C4H6ClCuN10 [P2/c], (100) surface, ending in H over N, from the bulk band edges by HSE06 -> electron affinity 4.5 eV
MgAl2Si2 [P-3m1], (10-11) surface, ending in Al over Si by r2SCAN -> surface energy 0.7 J/m²
SeSiY2 [I41/amd, no. 141], (001) facet, SeSiY2-terminated, with SeSiY2 beneath by r2SCAN -> outer atoms move out from slab middle (Y) -0.10 Å, outer atoms move out from slab middle (Si) 0.06 Å, outer atoms move out from slab middle (Se) 0.09 Å
tetragonal zircon bismuth vanadate [I41/amd, no. 141], Bi self-interstitial (Bi_{i}) by r²SCAN with HSE06 band edges (remark: further charges may be stable) -> emission width at 300 K (hole capture at charge +2) 0.72 eV
AsInTeZn [R3m, no. 160], As-site vacancy (V_{As}) by r²SCAN+rVV10 with HSE06 band edges (remark: further charges may be stable) -> emission width at 300 K (electron capture at charge 0) 0.25 eV
MnOSe6Y4 [P63mc, no. 186], neutral Y-site vacancy (V_{Y}), 2b position, (x, y, z) = (1/3, 2/3, 0), Y-rich chemical potential by r2SCAN -> unrelaxed formation energy 8.29 eV
DyCl3 [Cmcm], (021) surface, ending in Cl over Dy by r²SCAN+rVV10 (remark: 4f levels left out) -> tensile surface stress averaged over directions 0.5 N/m
AuBiBr6Tl2 [P1, no. 1] by r²SCAN+rVV10 -> nearest neighbours (Au–Br) 2.42 Å, nearest neighbours (Bi–Br) 2.75 Å, nearest neighbours (Tl–Au) 3.18 Å, nearest neighbours (Tl–Br) 3.21 Å
indium(I) selenide [Pnnm, no. 58] by r²SCAN+rVV10 -> nearest neighbours (In–Se) 2.76 Å
RhSiY [Pnma, no. 62], (100) facet, terminated by a half layer of Y, with Rh beneath by r2SCAN -> work function 2.5 eV
stannite-type CdCu2SiTe4, Si-site vacancy (V_{Si}) by HSE06 (remark: further charges may be stable) -> transition level above valence band (+2/-1) 0.35 eV, transition level below conduction band (+2/-1) 0.94 eV, transition level above valence band (-1/-2) 0.65 eV, transition level below conduction band (-1/-2) 0.64 eV, transition level above valence band (-2/-3) 1.11 eV, transition level below conduction band (-2/-3) 0.19 eV
CuNi [Pmmn, no. 59], (001) facet, Cu-terminated, with Ni beneath by r2SCAN -> tensile surface stress averaged over directions 2.6 N/m
monoclinic HfO2 [P21/c], Ca on Hf's site next to Mg on Hf's site by HSE06 (remark: Ca_Hf–Mg_Hf(-4) may not be converged) -> net spin moment (charge -4) 0 μB
indium phosphide, diffusion of interstitial As, charge state +1 by RPA+ on HSE06's orbitals (remark: The lowest form's or the saddle's largest moves, in the smaller cell and then in HSE06, add up to over 0.8 Å, so HSE06's value is less sure) -> migration barrier (in all three dimensions) 0.63 eV
syngenite (K2Ca(SO4)2·H2O), (010) facet, K-terminated, with 2 O beneath, from the bulk band edges by HSE06 -> electron affinity -0.8 eV
SrMg3SiN4 [I41/a], Li on Mg's site, site 16f at 0.02 0.41 0.56 by r²SCAN with HSE06 band edges (remark: further charges may be stable) -> unpaired electrons (charge 0) 1, unpaired electrons (charge -1) 0.00
C13H12Br2N4OPb [P-1, no. 2] by r²SCAN+rVV10 -> nearest neighbours (Pb–N) 2.61 Å
wurtzite AlN [P63mc], Be on Al's site next to Y on Al's site by r2SCAN -> binding energy (positive if they attract) (Be_Al(0) + Y_Al(0) → Be_Al–Y_Al(0)) 0.33 eV, binding energy (positive if they attract) (Be_Al(-1) + Y_Al(0) → Be_Al–Y_Al(-1)) 0.17 eV
Ag2Al7Sr3 [R-3m, no. 166], (01-12) facet, AgAl2-terminated, with Sr beneath by r2SCAN -> work function 3.2 eV
Ba3S7Sb2 [C2/c, no. 15], F-for-S substitution (F_{S}), Wyckoff site 8f, x = 0.25, y = 0.1, z = 0.63 by HSE06 -> transition level above valence band (+1/-1) 1.37 eV, transition level below conduction band (+1/-1) 1.41 eV
Ca4GeN4 [P21/c, no. 14], C-for-N substitution (C_{N}), 4e (0.4, 0.52, 0.61) by r²SCAN with HSE06 band edges (remark: further charges may be stable) -> unpaired electrons (charge +3) 0.00, unpaired electrons (charge +2) 1, unpaired electrons (charge +1) 0.00, unpaired electrons (charge -1) 0.00
monoclinic ZrO2 [P21/c], Ta on Zr's site next to a vacancy of Zr by r2SCAN -> metastable transition level above valence band (-1/-2) 1.28 eV, metastable transition level above valence band (-2/-3) 0.79 eV
Zr3TeCl7 [P3m1] by r²SCAN+rVV10 -> magnetic moment 0.0 μB per atom
CuGaHg2S4 [I-4, no. 82], small electron polaron by r2SCAN (remark: no self-trapped carrier was found) -> trapping energy 0.00 eV
skutterudite Ge3Rh2Se3, N-for-Se substitution (N_{Se}), Wyckoff site 18f, x = 0.05, y = 0.6, z = 0.6 by HSE06 -> transition level above valence band (0/-1) 0.00 eV, transition level below conduction band (0/-1) 0.97 eV
Al2As4Sr3 [C2/c, no. 15], Al self-interstitial (Al_{i}) by r²SCAN+rVV10 with HSE06 band edges -> zero phonon line (hole capture at charge +1) 0.92 eV, relaxation energy (hole capture at charge +1) 0.35 eV, mean phonon energy (hole capture at charge +1) 22 meV, lower bound on the Huang Rhys factor (hole capture at charge +1) 15.7, classical barrier to nonradiative capture (hole capture at charge +1) 0.23 eV, emission peak if radiative (hole capture at charge +1) 0.57 eV
As2Ba4Te [I41/amd, no. 141], (001) facet, terminated by a half layer of Te, with 2 Ba beneath, from the bulk band edges by r²SCAN+rVV10 -> ionization energy 3.2 eV
S2SeZn3 [Cc, no. 9], F-for-S substitution (F_{S}), site at 0.39 0.25 0.63, multiplicity 4, Wyckoff letter a by r²SCAN with HSE06 band edges -> transition level above valence band (+1/-1) 2.27 eV, transition level below conduction band (+1/-1) 0.71 eV
AsCuGa2Te2 [I-4m2, no. 119], (100) facet, AsCuGa2Te2-terminated, with AsCuGa2Te2 beneath by r²SCAN+rVV10 -> outer atoms move out from slab middle (As) 0.12 Å, outer atoms move out from slab middle (Te) 0.29 Å, outer atoms move out from slab middle (Cu) -0.46 Å
Ba4O8RhSb [Cmmm, no. 65], Rh self-interstitial (Rh_{i}) by r²SCAN with HSE06 band edges (remark: further charges may be stable) -> emission width at 300 K (electron capture at charge +2) 0.46 eV
Mn2Te2Y5 [Cmcm, no. 63] by r²SCAN+rVV10 -> volume 26 Å³ per atom
B20 AlPt, (110) facet, Al-terminated, with AlPt beneath by r2SCAN -> outer atoms move out from slab middle (Al) -0.20 Å